Calculated properties

Sc4Al4O11 (#1)
functional: r²SCAN
formation energy from the elements: -3.39 eV atom⁻¹

monoclinic germanium arsenide (#12)
functional: r²SCAN+rVV10
formation energy from the elements: -0.06 eV atom⁻¹